Simulation summary

formula  symmetry  case  functional  remark  γ_surf [J/m²]
Mn₅Fe(021)  Cmmm, #65  -  r²SCAN  -  2.02
Be₂Si₂As₃P(30-1)  C2, #5  -  r²SCAN  -  1.08
FeBe₃(110)  Pm-3m, #221  -  r²SCAN  -  3.05
half-Heusler TiRhSb  F-43m  (111) surface  r²SCAN  may be polar  1.82